PBEsol run on BaHfTa2O8 (space group P-3m1) finished: lowest ω_opt(Γ) (< 0 if imaginary) = -51.32 1/cm
HSE06+D3(BJ) run on Sn3Se5Te (space group R3) finished: calculated band gap = 0.94 eV